Computed values

PbAt2, sheet, two layers, turned 180°, At over At; r2SCAN+rVV10; ionisation energy: 5.9 eV
BNiRh$_{2}$Sc (space group P4/mmm); vdW-DF (remark: doubtful: the average over energy may be far from the value at the Fermi level itself, and can even change the other way); DOS within ~0.4 eV of E$_{F}$: 0.162 states/eV per atom
AsAu$_{4}$K$_{2}$P (space group I$\bar{4}$), m/n superlattice, m = 1, n = 1; DFT-HSE06 (remark: doubtful); mean atomic volume: 33 Å³ per atom
Au$_{2}$CoNi$_{2}$ (space group I4mm); DFT-HSE06; calculated electronic band gap: 0.0 eV
Cu$_{3}$FeS$_{2}$Se$_{2}$ (space group P$\bar{4}$2m), m/n superlattice, m = 2, n = 2; DFT-PBEsol; G$_{VRH}$: 19.75 GPa; Hill Young's modulus E$_{H}$: 50.67 GPa; VRH Poisson's ratio: 0.283; aggregate compressional wave velocity V$_{P}$: 3.575 km s⁻¹; polycrystalline shear wave velocity: 1.966 km s⁻¹; Debye temperature Θ$_{D}$ from the average sound velocity: 244.3 K
AsMnTe$_{2}$ (space group R$\bar{3}$m), m/n superlattice, m = 2, n = 2; DFT-PBEsol; DOS within ~0.4 eV of E$_{F}$: 0.695 states/eV per atom; spin polarization near the Fermi level: -27.07 %; largest atomic spin magnetic moment: 3.634 μ_B
ordered RhAl$_{0.5}$In$_{0.5}$ (space group Fm$\bar{3}$m), m/n superlattice, m = 1, n = 1; OFR2; mean atomic volume: 15 Å³ per atom
tetragonal S$_{2}$Si (space group I$\bar{4}$2d); HSEsol; calculated electronic band gap: 4.1 eV
Ga$_{4}$SSe$_{4}$Te (space group Imm2), m/n superlattice, m = 1, n = 1; AM05; reciprocal of the direction-averaged inverse hole effective mass: 0.451 m_e
reidite (O$_{4}$SiZr) (space group I4$_{1}$/a); DFT-HSE06; strong-absorption edge at α = 10 × 10⁴ cm⁻¹: 6.180 eV; 589 nm reflectivity: 10.70 %; n at 589 nm: 1.972; extinction coefficient at 589 nm: 0.000; n at 193 nm: 2.436; extinction coefficient at 193 nm: 0.357; vs measured: O4SiZr (zircon, I41/amd): refractive index 1.93 (at 589 nm, single value listed)
IrRhSi2 (space group P21/m), 1 + 1 superlattice; SG4; DOS within ~0.4 eV of E$_{F}$: 0.317 states/eV per atom
AlCu$_{2}$GaO$_{4}$ (space group P$\bar{3}$m1), m/n superlattice, m = 1, n = 1; DFT-r2SCAN (remark: doubtful: two programs disagree under PBEsol); reciprocal of the direction-averaged inverse hole effective mass: 4.164 m_e
Y6PdPtZn4 (space group Pmmm), 2 + 2 superlattice; DFT-PBEsol; E$_{f}$: -0.6 eV/atom
Pb$_{3}$Se$_{2}$Sn$_{3}$Te$_{4}$ (space group Pm); BEEF-vdW; mean atomic volume: 34 Å³ per atom
Bi$_{2}$ClISe$_{2}$ (space group P3m1), m/n superlattice, m = 1, n = 1; rev-vdW-DF2; calculated electronic band gap: 1.0 eV
GeMo$_{2}$NbSiZr (space group Pm), m/n superlattice, m = 1, n = 1; PET-MAD-S 1.6 (machine-learned potential); G$_{VRH}$: 95.04 GPa; Hill Young's modulus E$_{H}$: 239.4 GPa; highest zone-center phonon frequency of the computed cell: 389.5 1/cm; VRH Poisson's ratio: 0.260; aggregate compressional wave velocity V$_{P}$: 6.055 km s⁻¹; polycrystalline shear wave velocity: 3.450 km s⁻¹
CuMoNbTi (space group Pmmm), m/n superlattice, m = 1, n = 1; DFT (LDA); calculated electronic band gap: 0.0 eV
Ir3Rh3Sn2 (space group R-3m), 1 + 1 superlattice; DFT-PBEsol; mean atomic volume: 15 Å³ per atom
ScInTeSe (space group Pm), 1 + 1 superlattice; PET-OMat-S (machine-learned potential); mean atomic volume: 27 Å³ per atom
AuB$_{4}$Mg (space group P6/mmm), m/n superlattice, m = 1, n = 1; WC; calculated electronic band gap: 0.0 eV
CaCl2 (space group P42/mnm); GW (G0W0 from LDA); calculated electronic band gap: 8.3 eV; vs measured: CaCl2 (Pnnm): band gap 10.5 eV (single crystal, XPS and quantum yield)
Au$_{2}$CaSn$_{2}$ (space group C2/m); DFT-PBEsol; mean atomic volume: 24 Å³ per atom
MoNNb (space group P4/nmm); PBEsol+DMFT; largest screened d-shell local moment in the paramagnetic phase: 0.067 μ_B; largest instantaneous d-shell magnetic moment: 1.725 μ_B; quasiparticle mass renormalization: 1.096
Mn$_{2}$SSe$_{2}$, sheet; DFT-r2SCAN; vacuum work function: 5.6 eV